| Compound | Symmetry | Functional | Remark | Energy relative to the P-62m order with 50% unlike pairs [meV/atom] |
|---|---|---|---|---|
| Bi₂Hf₆Sn | P6̄2c | PBEsol | doubtful: a label or description may not fit the structure that was computed | 30.76 |